orthorhombic-phase (100) Hf$_{0.5}$Zr$_{0.5}$O$_2$ on top of a-SiO$_2$, Si atom (bonded to 3 O at 1.60 to 1.63 Å and 1 Si at 2.38 Å; 1.4 Å from the defect's centre; 4.9 Å into the amorphous SiO2 from the interface) at an O vacancy (charge 0; 5.7 Å into the amorphous SiO2 from the interface) in a stack | HSE06 ΔSCF (remark: atoms' shifts narrowly missed their lab check; one small model of the interface; the alloy is an ordered stand-in; the frozen core made Si's shifts 12% too large in test molecules) | core-level Si 2p binding-energy shift (relative to the same atom without the defect) -0.78 eV
HF-covered Ge(111):H (one H atop each top-layer Ge atom, 1.6 adsorbed HF per nm²), 1.25 nm² surface cell | r2SCAN+rVV10 (remark: a rebuilt layer, which a real surface needn't reach) | mean Bader charge (added H bonded to 1 F) 0.74 e | mean H-F bond length (added H bonded to 1 F) 0.947 Å
C substituting for O near the a-Al$_2$O$_3$/a-InGaZnO$_4$ interface, 0.1 Å into the a-InGaZnO$_4$ from interface 2 | HISS (remark: one site in one model; the glass itself may hold the carrier; includes a wider rearrangement of the stack; an unsure charge correction; its depth differs with its charge; the same calculation in HSE06 missed its lab check) | transition level above valence band of amorphous InGaZnO4 (+6/+4) 3.29 eV | transition level above valence band of amorphous InGaZnO4 (+4/0) 3.34 eV
TiTaN2 [I41/amd], Be migration by the vacancy mechanism, an ordered alloy, on N's site, paired with a vacancy of N | optB86b-vdW on r2SCAN geometries (remark: the same calculation in r2SCAN missed its lab check) | activation energy of diffusion at a fixed vacancy concentration 1.99 eV
zinc-blende gallium antimonide, antisite antimony on the gallium sublattice ($\mathrm{Sb_{Ga}}$), most stable configuration of each charge state | HSE06 (remark: not checked against measurements) | transition level above valence band (+1/0) 0.63 eV | pressure coefficient of the transition level's height above the valence band (+1/0) 18 meV/GPa | pressure coefficient of the transition level's depth below the conduction band (+1/0) 135 meV/GPa
Si3Ge (P-4m2) with Mg on 6.25% of the Ge sites (7.5×10²⁰ cm⁻³), ordered alloy, periodic array of neutral dopants, at the undoped r2SCAN lattice, no spin-orbit coupling | HSE06 on r2SCAN geometries (remark: not checked against measurements; its carriers are neither clearly free nor bound; the valence band edge is ill-defined) | calculated mean energy of the lowest minority-spin impurity band in the gap (above the valence band edge) 0.15 eV | calculated bottom of the lowest minority-spin impurity band in the gap (above the valence band edge) 0.05 eV | calculated top of the lowest minority-spin impurity band in the gap (above the valence band edge) 0.51 eV | filling of the lowest minority-spin impurity band in the gap 57 % | share on Mg of the lowest minority-spin impurity band in the gap 5 % | share on Mg's neighbors of the lowest minority-spin impurity band in the gap 33 %
fluorinated m-HfO$_2$($\bar{1}$11) slab with 18.3 F atoms per nm² of surface, Si atom (bonded to 3 H and N) of intact adsorbed SiH3(NiPr2), adsorption density 0.76 nm⁻² | HSE06 ΔSCF on r2SCAN+rVV10 geometries (remark: not checked against measurements; the surface is metastable, as it has a lower form; a bond of the surface opens) | core-level Si 2p3/2 binding-energy shift (relative to Si bonded to 3 H and N in gaseous SiH3(NiPr2)) 0.48 eV
glassy Zn$_2$SiO$_4$, reaction Si-O + NH3 → Si-NH2 + H-O of one molecule with one Si-O bond, at one 1.63 Å bond picked for a low transition state, with the attacked Si bonded to 4 O, and the leaving O to 1 Si and 2 Zn at angles of 112° and 141° to the bond, with the molecule beside it, before it reacts | r2SCAN+rVV10 (remark: a learned potential made the glass; other bonds change too) | distance from the attacked Si to the leaving O 1.62 Å | distance from the attacked Si to the molecule's N 3.09 Å | distance from the molecule's N to the transferred H 1.02 Å | distance from the leaving O to the transferred H 2.69 Å
CuYP$_2$S$_6$ monolayer isostructural with monolayer CuInP$_2$S$_6$, P↑, relaxed from a polar initial configuration | r2SCAN (remark: not checked against measurements; another form is lower than the polar one) | lattice constant 6.235 Å | thickness between its outer atomic planes 3.40 Å | out-of-plane 2D polarization (positive upward) 4.7 pC/m | electrostatic potential step (vacuum above minus below) 0.531 V
molybdenum disulfide (MoS$_2$) [P6$_3$/mmc, hexagonal], 2H, tensile loading ∥ [10$\bar{1}$0], uniaxial stress state | r2SCAN+rVV10 | strain energy (at 30% tensile strain) 588.5 meV/atom
clean W(110), C atom (bonded to H and 2 C, and to W of the surface; one of 2 alike) of intact adsorbed benzotriazole, adsorption density 0.88 nm⁻² | r2SCAN on r2SCAN+rVV10 geometries | Bader charge of C (ground state) -0.24 e | Bader charge of C (with the core hole, counting its charge) -1.26 e | adsorbate's gain of Bader electrons with the core hole (which overstates the charge transfer) 0.85 | range of the initial-state C 1s shifts over the like atoms (highest less lowest) 0.26 eV
N substituting for O near the a-Al$_2$O$_3$/a-InGaZn$_4$O$_7$ interface, within a-Al$_2$O$_3$, 5.2 Å beyond interface 1, first shell of 3 Al | HISS (remark: one site in one model; the same calculation in HSE06 missed its lab check) | transition level above valence band of amorphous InGaZn4O7 (+1/-1) 2.64 eV
polar Pca2₁ phase of ZrO$_2$ with 12.5 cat.% Sc and 6.25 cat.% Mo, stress-free, one Zr$_{26}$Sc$_4$Mo$_2$O$_{64}$ SQS, monodomain, 1 = long axis, 3 = polarization direction with fluorite as the nonpolar reference | r2SCAN (remark: not checked against measurements) | piezoelectric constant e33 -2.10 C/m² | piezoelectric constant e31 -3.13 C/m² | piezoelectric constant e32 -2.44 C/m² | piezoelectric constant e15 -0.50 C/m² | piezoelectric constant e24 0.57 C/m²
reaction SiH3N(CH3)2* → SiH2N(CH3)2* + H* on Si-terminated IrSi(011) (axes b < a < c) precovered with 2.5 CH2CHCH2 per nm², surface cell area 1.57 nm² | RPBE//rev-vdW-DF2 (remark: the layer rearranges into a higher form than its reference, and a lower one may exist; it may split as it lands; the reactant is unbound in this method, so this means little) | activation barrier from the adsorbed reactant 0.19 eV
the gas-phase ion-pair formation e⁻ + RhCp(NCMe) → Rh(NCMe)⁺ (rearranged) + Cp⁻ + e⁻, NCMe: acetonitrile | B2GP-PLYP-D3(BJ)//ωB97X-D3(BJ) (remark: not checked against measurements) | thermochemical threshold energy at 0 K 8.28 eV
amorphous gallium zinc oxide with an atomic Ga:Zn ratio of 5:1, O atom (neighbours Ga at 1.82 Å (which has 4 O), Ga at 1.96 Å (4 O), Zn at 2.07 Å (6 O)), melt-quench model no. 6, without defects, 1 eV smearing, energy calibration from the experimental ZnO peak position | r2SCAN with half a core hole (remark: not checked against measurements; a learned potential made the glass) | peak cross-section of the O K-edge absorption (1st of 2 peaks) 1.24 Mb | peak cross-section of the O K-edge absorption (2nd of 2 peaks) 0.64 Mb